Computed values

Within r2SCAN meta-GGA, a Ni vacancy defect adjacent to Mn substituting for Ni in orthorhombic NiSi [Pnma, orthorhombic] (in the lowest-energy configuration along its migration path) (remark: a rival form or path lies close; not checked against measurements) is found to have a P_min, lowest principal value of the elastic dipole tensor P_ij (P > 0 for expansion) of -5.8 eV, a median of the three elastic dipole tensor eigenvalues (positive when the crystal tends to expand) of -3.2 eV and a maximum eigenvalue of the elastic dipole tensor P_ij (positive = expansive) of 0.0 eV.

Ta substituting for In in bixbyite In2O3 (minimum-energy configuration at every charge state) was studied in r2SCAN meta-GGA (remark: not checked against measurements), where its minimum principal component of the elastic dipole tensor, charge state +2, Fermi level at the valence band maximum (positive for expansion) equals -2.0 eV, its second-largest principal value of the elastic dipole tensor P_ij at q = +2 with the Fermi level at the valence band edge (positive sign for expansion) equals -1.9 eV and its highest principal component of the elastic dipole tensor, P_max (charge state +2, Fermi level at the valence band maximum, positive for expansion of the host) equals -1.3 eV.

O on C's site next to a vacancy of Si in 4H-SiC [P63mc] (in its lowest form at each charge) was studied in HSE06 hybrid DFT (remark: not checked against measurements), where its lowest principal elastic dipole moment at charge 0 (positive sign: defect expands the lattice) equals -5.3 eV, its intermediate eigenvalue of the elastic dipole tensor in charge state 0 (positive for lattice expansion) equals -3.9 eV and its largest eigenvalue of the defect force-dipole tensor at charge 0 (positive when the defect expands the lattice) equals 6.0 eV.

A Na interstitial defect in InGaZnO4 [P2/m, monoclinic] (ordered cation arrangement, most stable configuration along its hopping path) was studied in DFT (PBEsol) (remark: a rival form or path lies close; not checked against measurements), where its minimum principal component of the elastic dipole tensor, charge state +1, Fermi level at the valence band maximum (positive for expansion) equals 9.1 eV, its second-largest principal value of the elastic dipole tensor P_ij at q = +1 with the Fermi level at the valence band edge (positive sign for expansion) equals 10.5 eV and its highest principal component of the elastic dipole tensor, P_max (charge state +1, Fermi level at the valence band maximum, positive for expansion of the host) equals 13.1 eV.

Within r2SCAN meta-GGA, Sb on Si's site next to a vacancy of Si in diamond cubic Si [Fd-3m] (in the lowest form on its migration path) (remark: a rival form or path lies close; this method missed its lab check) is found to have a minimum principal component of the elastic dipole tensor, charge state +1, Fermi level at the valence band maximum (positive for expansion) of -5.1 eV, a second-largest principal value of the elastic dipole tensor P_ij at q = +1 with the Fermi level at the valence band edge (positive sign for expansion) of -5.1 eV and a highest principal component of the elastic dipole tensor, P_max (charge state +1, Fermi level at the valence band maximum, positive for expansion of the host) of 7.5 eV.

Within HSE06 hybrid DFT, a N interstitial defect in α-quartz GeO2 (in the lowest-energy configuration along its migration path) (remark: a rival form or path lies close; not checked against measurements) is found to have a minimum principal component of the elastic dipole tensor, charge state -1, Fermi level at the valence band maximum (positive for expansion) of -6.8 eV, a second-largest principal value of the elastic dipole tensor P_ij at q = -1 with the Fermi level at the valence band edge (positive sign for expansion) of 3.8 eV and a highest principal component of the elastic dipole tensor, P_max (charge state -1, Fermi level at the valence band maximum, positive for expansion of the host) of 4.2 eV.

Si substituting for Al in L12 Al3Sc [Pm-3m, cubic] was studied in r2SCAN meta-GGA (remark: not checked against measurements), where its P_min, lowest principal value of the elastic dipole tensor P_ij (P > 0 for expansion) equals -2.6 eV, its median of the three elastic dipole tensor eigenvalues (positive when the crystal tends to expand) equals -2.6 eV and its maximum eigenvalue of the elastic dipole tensor P_ij (positive = expansive) equals -1.3 eV.

Ge substituting for Si in α-MoSi2 was studied in RPBE (remark: not checked against measurements), where its P_min, lowest principal value of the elastic dipole tensor P_ij (P > 0 for expansion) equals 3.1 eV, its median of the three elastic dipole tensor eigenvalues (positive when the crystal tends to expand) equals 3.1 eV and its maximum eigenvalue of the elastic dipole tensor P_ij (positive = expansive) equals 4.0 eV.